DFT results

LDA run on ZrSiC₂ [P6₃mc, hexagonal] finished: calculated band gap = 0.8 eV
PET-OMat-S (machine-learned potential) run on BaCeO₂F₂ [R3m, rhombohedral], -1% isotropic strain within the (101̄0) plane finished: energy relative to the unstrained cell = 0.904 meV/atom, mean in-plane stress, positive in tension = -0.852 GPa
r²SCAN+rVV10 run on SnPtSe₄ [P3̄m1, trigonal], keeping the SnPtS₄ lattice finished: calculated band gap = 0.0 eV
rev-vdW-DF2 run on 1T-HfSe2 [P-3m1], -4.5% biaxial strain in the (0001) plane (remark: without LO-TO splitting) finished: highest zone-center phonon frequency = 234 cm-1